Q: What does MACE-MPA-0 (machine-learned potential) give for Mo2RhNi (Pmmm)?
A: The Hill shear modulus is 107.2 GPa, the E_Hill is 282.2 GPa, the Poisson's ratio ν_H in the Hill approximation is 0.316, the aggregate compressional wave velocity V_P is 6.166 km/s, the transverse sound velocity v_t of the polycrystalline aggregate is 3.198 km/s and the θ_D from the mean sound velocity is 442.2 K.